Simulation summary

| crystal | case | method | remark | Bader charge of O (ground state) [e] | Bader charge of O (with the core hole, counting its charge) [e] | adsorbate's gain of Bader electrons with the core hole (which overstates the charge transfer) |
|---|---|---|---|---|---|---|
| HfO₂(001) (monoclinic, aminated, 3.8 bridging NH₂ + 3.8 bridging OH per nm²) | O atom (bonded to H and C; donating an H bond to N, donating an H bond to O) of intact adsorbed acetylacetone (enol), coverage 0.95 per nm² | r2SCAN on r2SCAN+rVV10 geometries | the surface is metastable, as it has a lower form; at best metastable, as a reacted form is lower | -1.24 | -0.76 | 0.12 |